First-principles data

Calculations on La4Ag2N (I4/mmm) with r²SCAN yield a free-carrier plasma frequency of 2.94 eV, a vF,rms of 3.11 ×10⁵ m/s, an electrical resistivity times electron MFP of 20.5 ×10⁻¹⁶ Ω m², a ħω_p,min of 1.95 eV, a maximum plasma frequency of 3.33 eV and a resistivity–mean free path product along the best axis of 16.7 ×10⁻¹⁶ Ω m².

Calculations on Cu15Al4Sn (P4/mmm, no. 123) with r²SCAN yield a free-carrier plasma frequency of 7.52 eV, a vF,rms of 9.99 ×10⁵ m/s, an electrical resistivity times electron MFP of 9.01 ×10⁻¹⁶ Ω m², a ħω_p,min of 6.75 eV, a maximum plasma frequency of 7.87 eV and a resistivity–mean free path product along the best axis of 8.38 ×10⁻¹⁶ Ω m².

With r²SCAN, we obtain for Ba3Mg2Au4Zn2 (P-3m1, no. 164) a free-carrier plasma frequency of 3.74 eV, a vF,rms of 4.90 ×10⁵ m/s, an electrical resistivity times electron MFP of 20.6 ×10⁻¹⁶ Ω m², a ħω_p,min of 3.32 eV, a maximum plasma frequency of 3.94 eV and a resistivity–mean free path product along the best axis of 18.0 ×10⁻¹⁶ Ω m².

With r²SCAN, we obtain for Dy3Tl5 (Cmcm) a free-carrier plasma frequency of 3.16 eV, a vF,rms of 4.71 ×10⁵ m/s, an electrical resistivity times electron MFP of 24.7 ×10⁻¹⁶ Ω m², a ħω_p,min of 3.00 eV, a maximum plasma frequency of 3.34 eV and a resistivity–mean free path product along the best axis of 23.0 ×10⁻¹⁶ Ω m².

With r²SCAN, we obtain for Gd2RuAl3 (P6_3/mmc, no. 194) a free-carrier plasma frequency of 2.78 eV, a vF,rms of 3.32 ×10⁵ m/s, an electrical resistivity times electron MFP of 22.9 ×10⁻¹⁶ Ω m², a ħω_p,min of 2.78 eV, a maximum plasma frequency of 2.79 eV and a resistivity–mean free path product along the best axis of 22.0 ×10⁻¹⁶ Ω m².

Calculations on VIrAl2 (Fm-3m, no. 225) with r²SCAN yield a free-carrier plasma frequency of 5.16 eV, a vF,rms of 6.28 ×10⁵ m/s, an electrical resistivity times electron MFP of 12.7 ×10⁻¹⁶ Ω m² and a transport spin polarization Pt of -4 %.

With r²SCAN, we obtain for La6RuIn2 (P-62m, no. 189) a free-carrier plasma frequency of 2.05 eV, a vF,rms of 2.07 ×10⁵ m/s, an electrical resistivity times electron MFP of 26.9 ×10⁻¹⁶ Ω m², a ħω_p,min of 1.78 eV, a maximum plasma frequency of 2.52 eV and a resistivity–mean free path product along the best axis of 17.5 ×10⁻¹⁶ Ω m².

With r2SCAN+rVV10, we obtain for Y5Ga2Bi2 (Cmce, no. 64) a free-carrier plasma frequency of 1.06 eV, a vF,rms of 2.07 ×10⁵ m/s, an electrical resistivity times electron MFP of 99.9 ×10⁻¹⁶ Ω m², a ħω_p,min of 0.63 eV, a maximum plasma frequency of 1.27 eV and a resistivity–mean free path product along the best axis of 70.8 ×10⁻¹⁶ Ω m².

Calculations on HfTi3Bi3 (R-3) with r²SCAN yield a free-carrier plasma frequency of 1.80 eV, a vF,rms of 2.55 ×10⁵ m/s, an electrical resistivity times electron MFP of 41.1 ×10⁻¹⁶ Ω m², a ħω_p,min of 1.63 eV, a maximum plasma frequency of 1.89 eV and a resistivity–mean free path product along the best axis of 36.1 ×10⁻¹⁶ Ω m².

With r²SCAN, we obtain for Mg5Au4Zn (P4/mmm, no. 123) a free-carrier plasma frequency of 7.84 eV, a vF,rms of 12.4 ×10⁵ m/s, an electrical resistivity times electron MFP of 10.3 ×10⁻¹⁶ Ω m², a ħω_p,min of 7.54 eV, a maximum plasma frequency of 7.99 eV and a resistivity–mean free path product along the best axis of 9.94 ×10⁻¹⁶ Ω m².

With r²SCAN, we obtain for Co5Pt4 (I4/mmm, no. 139) a free-carrier plasma frequency of 5.26 eV, a vF,rms of 5.27 ×10⁵ m/s, an electrical resistivity times electron MFP of 11.5 ×10⁻¹⁶ Ω m², a ħω_p,min of 5.25 eV, a maximum plasma frequency of 5.27 eV and a resistivity–mean free path product along the best axis of 9.97 ×10⁻¹⁶ Ω m².

Calculations on RbCuScSe3 (Cmcm, no. 63) with r2SCAN+rVV10 yield a free-carrier plasma frequency of 2.01 eV, a vF,rms of 2.53 ×10⁵ m/s, an electrical resistivity times electron MFP of 35.2 ×10⁻¹⁶ Ω m², a ħω_p,min of 0.70 eV, a maximum plasma frequency of 2.59 eV and a resistivity–mean free path product along the best axis of 20.8 ×10⁻¹⁶ Ω m².

With r²SCAN, we obtain for LaRh2SbAs (P4/nmm, no. 129) a free-carrier plasma frequency of 3.25 eV, a vF,rms of 3.98 ×10⁵ m/s, an electrical resistivity times electron MFP of 20.2 ×10⁻¹⁶ Ω m², a ħω_p,min of 1.58 eV, a maximum plasma frequency of 3.82 eV and a resistivity–mean free path product along the best axis of 15.0 ×10⁻¹⁶ Ω m².

With r2SCAN+U, we obtain for YMn7O12 (Im-3) a free-carrier plasma frequency of 2.44 eV, a vF,rms of 3.90 ×10⁵ m/s, an electrical resistivity times electron MFP of 35.5 ×10⁻¹⁶ Ω m² and a transport spin polarization Pt of 100 %.

With r2SCAN+rVV10, we obtain for RbEuS2 (R-3m) a free-carrier plasma frequency of 1.22 eV, a vF,rms of 1.44 ×10⁵ m/s, an electrical resistivity times electron MFP of 60.9 ×10⁻¹⁶ Ω m², a ħω_p,min of 0.33 eV, a maximum plasma frequency of 1.47 eV and a resistivity–mean free path product along the best axis of 43.1 ×10⁻¹⁶ Ω m².

Calculations on CaSnB (P-6m2, no. 187) with r²SCAN yield a free-carrier plasma frequency of 4.33 eV, a vF,rms of 6.87 ×10⁵ m/s, an electrical resistivity times electron MFP of 18.5 ×10⁻¹⁶ Ω m², a ħω_p,min of 3.90 eV, a maximum plasma frequency of 4.54 eV and a resistivity–mean free path product along the best axis of 16.8 ×10⁻¹⁶ Ω m².

With r²SCAN, we obtain for Ba5Pd6Ge6 (Im-3m, no. 229) a free-carrier plasma frequency of 3.31 eV, a vF,rms of 4.95 ×10⁵ m/s and an electrical resistivity times electron MFP of 24.6 ×10⁻¹⁶ Ω m².

Calculations on Ca2TiNbN4 (P2/m, no. 10) with r²SCAN yield a free-carrier plasma frequency of 4.11 eV, a vF,rms of 5.63 ×10⁵ m/s, an electrical resistivity times electron MFP of 16.8 ×10⁻¹⁶ Ω m², a ħω_p,min of 3.75 eV, a maximum plasma frequency of 4.40 eV and a resistivity–mean free path product along the best axis of 15.2 ×10⁻¹⁶ Ω m².

Calculations on TiTaSe (P4/nmm, no. 129) with r2SCAN+rVV10 yield a free-carrier plasma frequency of 3.68 eV, a vF,rms of 4.14 ×10⁵ m/s, an electrical resistivity times electron MFP of 17.7 ×10⁻¹⁶ Ω m², a ħω_p,min of 1.14 eV, a maximum plasma frequency of 4.43 eV and a resistivity–mean free path product along the best axis of 12.4 ×10⁻¹⁶ Ω m².

Calculations on Ca2Al3 (Fdd2, no. 43) with r²SCAN yield a free-carrier plasma frequency of 2.82 eV, a vF,rms of 4.02 ×10⁵ m/s, an electrical resistivity times electron MFP of 27.4 ×10⁻¹⁶ Ω m², a ħω_p,min of 2.13 eV, a maximum plasma frequency of 3.50 eV and a resistivity–mean free path product along the best axis of 20.0 ×10⁻¹⁶ Ω m².

Calculations on TlCuPaTe4 (P21/m) with r2SCAN+rVV10 yield a free-carrier plasma frequency of 2.04 eV, a vF,rms of 5.14 ×10⁵ m/s, an electrical resistivity times electron MFP of 64.3 ×10⁻¹⁶ Ω m², a ħω_p,min of 0.12 eV, a maximum plasma frequency of 3.53 eV and a resistivity–mean free path product along the best axis of 21.6 ×10⁻¹⁶ Ω m².

Calculations on Sn3IrS8 (R-3m, no. 166) with r2SCAN+rVV10 yield a free-carrier plasma frequency of 1.64 eV, a vF,rms of 1.77 ×10⁵ m/s, an electrical resistivity times electron MFP of 34.7 ×10⁻¹⁶ Ω m², a ħω_p,min of 1.23 eV, a maximum plasma frequency of 2.25 eV and a resistivity–mean free path product along the best axis of 20.8 ×10⁻¹⁶ Ω m².

Calculations on Co3Rh2 (C2/m, no. 12) with r²SCAN yield a free-carrier plasma frequency of 5.68 eV, a vF,rms of 4.27 ×10⁵ m/s, an electrical resistivity times electron MFP of 7.68 ×10⁻¹⁶ Ω m², a ħω_p,min of 5.37 eV, a maximum plasma frequency of 6.07 eV and a resistivity–mean free path product along the best axis of 7.40 ×10⁻¹⁶ Ω m².

Calculations on BaRuZn3 (Pm-3m, no. 221) with r²SCAN yield a free-carrier plasma frequency of 3.62 eV, a vF,rms of 5.65 ×10⁵ m/s and an electrical resistivity times electron MFP of 24.4 ×10⁻¹⁶ Ω m².